DFT results

r²SCAN+rVV10 predicts that orthorhombic InBi3 [#21] has an average volume of indium atoms by Bader partitioning of 26.6 Å³ and an average volume of bismuth atoms by Bader partitioning of 32.7 Å³.
DFT-r2SCAN predicts that AgInF4 [P21/c] has an average volume of silver atoms by Bader partitioning of 20.1 Å³, an average volume of indium atoms by Bader partitioning of 11.2 Å³ and an average volume of fluorine atoms by Bader partitioning of 14.1 Å³.
DFT-r2SCAN gives tetragonal YMgRh4Al2 [#123] an average volume of yttrium atoms by Bader partitioning of 12.3 Å³, an average volume of magnesium atoms by Bader partitioning of 5.0 Å³, an average volume of rhodium atoms by Bader partitioning of 22.1 Å³ and an average volume of aluminum atoms by Bader partitioning of 7.9 Å³.
r²SCAN+rVV10 predicts that triclinic Sc12Ir3Br16 [#2] has an average volume of scandium atoms by Bader partitioning of 11.4 Å³, an average volume of iridium atoms by Bader partitioning of 31.1 Å³ and an average volume of bromine atoms by Bader partitioning of 37.7 Å³.
DFT-r2SCAN gives tetragonal TiRu4Ga3 [#139] an average volume of titanium atoms by Bader partitioning of 8.8 Å³, an average volume of ruthenium atoms by Bader partitioning of 16.7 Å³ and an average volume of gallium atoms by Bader partitioning of 11.2 Å³.
DFT-r2SCAN gives trigonal CrMnSb2 [#164] an average volume of chromium atoms by Bader partitioning of 13.2 Å³, an average volume of manganese atoms by Bader partitioning of 13.6 Å³ and an average volume of antimony atoms by Bader partitioning of 29.9 Å³.
r²SCAN+rVV10 gives C8H4F6N4Zn [P64] an average volume of zinc atoms by Bader partitioning of 10.5 Å³, an average volume of carbon atoms by Bader partitioning of 8.2 Å³, an average volume of nitrogen atoms by Bader partitioning of 12.9 Å³, an average volume of hydrogen atoms by Bader partitioning of 6.7 Å³ and an average volume of fluorine atoms by Bader partitioning of 15.3 Å³.
DFT-r2SCAN gives tetragonal MgIr2Si [#123] an average volume of magnesium atoms by Bader partitioning of 5.2 Å³, an average volume of iridium atoms by Bader partitioning of 21.7 Å³ and an average volume of silicon atoms by Bader partitioning of 7.3 Å³.
DFT-r2SCAN gives SrPdS2 [Cmcm] an average volume of strontium atoms by Bader partitioning of 19.4 Å³, an average volume of palladium atoms by Bader partitioning of 20.2 Å³ and an average volume of sulfur atoms by Bader partitioning of 27.2 Å³.
r²SCAN+rVV10 gives orthorhombic BaCuSb2Te4 [#63] an average volume of barium atoms by Bader partitioning of 29.2 Å³, an average volume of copper atoms by Bader partitioning of 16.5 Å³, an average volume of antimony atoms by Bader partitioning of 26.5 Å³ and an average volume of tellurium atoms by Bader partitioning of 38.3 Å³.
DFT-r2SCAN predicts that rhombohedral Ca3Ni6PtB2 [#166] has an average volume of calcium atoms by Bader partitioning of 12.5 Å³, an average volume of nickel atoms by Bader partitioning of 14.2 Å³, an average volume of platinum atoms by Bader partitioning of 24.5 Å³ and an average volume of boron atoms by Bader partitioning of 8.0 Å³.
DFT-r2SCAN predicts that orthorhombic Ca2Pd3As3 [#71] has an average volume of calcium atoms by Bader partitioning of 13.9 Å³, an average volume of palladium atoms by Bader partitioning of 20.9 Å³ and an average volume of arsenic atoms by Bader partitioning of 22.5 Å³.
DFT-r2SCAN predicts that Rb2Au2Sn [C2/c] has an average volume of rubidium atoms by Bader partitioning of 28.8 Å³, an average volume of gold atoms by Bader partitioning of 34.1 Å³ and an average volume of tin atoms by Bader partitioning of 33.9 Å³.
r²SCAN+rVV10 predicts that LiTlI4 [I-4] has an average volume of lithium atoms by Bader partitioning of 4.0 Å³, an average volume of thallium atoms by Bader partitioning of 27.2 Å³ and an average volume of iodine atoms by Bader partitioning of 51.9 Å³.
DFT-r2SCAN gives hexagonal CsK2 [#194] an average volume of cesium atoms by Bader partitioning of 76.4 Å³ and an average volume of potassium atoms by Bader partitioning of 92.2 Å³.
DFT-r2SCAN predicts that orthorhombic LaMgAg2 [#38] has an average volume of magnesium atoms by Bader partitioning of 10.8 Å³, an average volume of lanthanum atoms by Bader partitioning of 24.7 Å³ and an average volume of silver atoms by Bader partitioning of 31.9 Å³.
DFT-r2SCAN gives tetragonal MgHf2Zr [#123] an average volume of magnesium atoms by Bader partitioning of 8.7 Å³, an average volume of hafnium atoms by Bader partitioning of 31.3 Å³ and an average volume of zirconium atoms by Bader partitioning of 18.8 Å³.
DFT-r2SCAN gives monoclinic Li2Ba2US5 [#12] an average volume of lithium atoms by Bader partitioning of 3.6 Å³, an average volume of barium atoms by Bader partitioning of 26.9 Å³, an average volume of uranium atoms by Bader partitioning of 19.9 Å³ and an average volume of sulfur atoms by Bader partitioning of 33.1 Å³.
DFT-r2SCAN predicts that Li7Mg [Fm-3m] has an average volume of lithium atoms by Bader partitioning of 4.8 Å³ and an average volume of magnesium atoms by Bader partitioning of 132.7 Å³.
DFT-r2SCAN gives rhombohedral Nd5Fe2B6 [#166] an average volume of neodymium atoms by Bader partitioning of 25.4 Å³, an average volume of iron atoms by Bader partitioning of 15.9 Å³ and an average volume of boron atoms by Bader partitioning of 8.8 Å³.
DFT-r2SCAN predicts that Ca2ZrTiGe2O10 [P-1] has an average volume of calcium atoms by Bader partitioning of 12.2 Å³, an average volume of zirconium atoms by Bader partitioning of 9.9 Å³, an average volume of titanium atoms by Bader partitioning of 6.9 Å³, an average volume of germanium atoms by Bader partitioning of 7.8 Å³ and an average volume of oxygen atoms by Bader partitioning of 14.6 Å³.
DFT-r2SCAN gives LaCrS3 [Pnma] an average volume of lanthanum atoms by Bader partitioning of 19.7 Å³, an average volume of chromium atoms by Bader partitioning of 9.9 Å³ and an average volume of sulfur atoms by Bader partitioning of 23.2 Å³.
DFT-r2SCAN predicts that tetragonal Mg2NiCu [#123] has an average volume of magnesium atoms by Bader partitioning of 5.6 Å³, an average volume of nickel atoms by Bader partitioning of 23.4 Å³ and an average volume of copper atoms by Bader partitioning of 23.2 Å³.
r²SCAN+rVV10 predicts that monoclinic Pd(NO3)2 [#14] has an average volume of palladium atoms by Bader partitioning of 16.5 Å³, an average volume of nitrogen atoms by Bader partitioning of 5.5 Å³ and an average volume of oxygen atoms by Bader partitioning of 12.8 Å³.
r²SCAN+rVV10 predicts that orthorhombic Pr(HSeO3)(SeO3) [#29] has an average volume of praseodymium atoms by Bader partitioning of 16.2 Å³, an average volume of hydrogen atoms by Bader partitioning of 1.4 Å³, an average volume of selenium atoms by Bader partitioning of 16.8 Å³ and an average volume of oxygen atoms by Bader partitioning of 14.5 Å³.
DFT-r2SCAN gives ScMg2Au4Al [R-3m] an average volume of scandium atoms by Bader partitioning of 10.7 Å³, an average volume of magnesium atoms by Bader partitioning of 5.6 Å³, an average volume of gold atoms by Bader partitioning of 27.4 Å³ and an average volume of aluminum atoms by Bader partitioning of 8.8 Å³.
r²SCAN+U gives Mn2TiV3(PO4)6 [P1] an average volume of manganese atoms by Bader partitioning of 11.6 Å³, an average volume of titanium atoms by Bader partitioning of 6.7 Å³, an average volume of vanadium atoms by Bader partitioning of 7.5 Å³, an average volume of phosphorus atoms by Bader partitioning of 2.8 Å³ and an average volume of oxygen atoms by Bader partitioning of 15.3 Å³.
r²SCAN+rVV10 predicts that monoclinic Rb3AgU2Se6 [#12] has an average volume of rubidium atoms by Bader partitioning of 28.1 Å³, an average volume of silver atoms by Bader partitioning of 21.9 Å³, an average volume of uranium atoms by Bader partitioning of 21.0 Å³ and an average volume of selenium atoms by Bader partitioning of 35.9 Å³.
DFT-r2SCAN predicts that BaAgIn [C2/m] has an average volume of barium atoms by Bader partitioning of 29.6 Å³, an average volume of silver atoms by Bader partitioning of 29.9 Å³ and an average volume of indium atoms by Bader partitioning of 32.0 Å³.
DFT-r2SCAN predicts that tetragonal TiNi15Si4 [#123] has an average volume of titanium atoms by Bader partitioning of 8.6 Å³, an average volume of nickel atoms by Bader partitioning of 10.7 Å³ and an average volume of silicon atoms by Bader partitioning of 10.8 Å³.
DFT-r2SCAN predicts that tetragonal BaTa5O8 [#83] has an average volume of barium atoms by Bader partitioning of 22.1 Å³, an average volume of tantalum atoms by Bader partitioning of 11.9 Å³ and an average volume of oxygen atoms by Bader partitioning of 12.3 Å³.
r²SCAN+rVV10 gives LiSr2PaS5 [Cmc21] an average volume of lithium atoms by Bader partitioning of 3.6 Å³, an average volume of strontium atoms by Bader partitioning of 19.1 Å³, an average volume of protactinium atoms by Bader partitioning of 18.7 Å³ and an average volume of sulfur atoms by Bader partitioning of 31.2 Å³.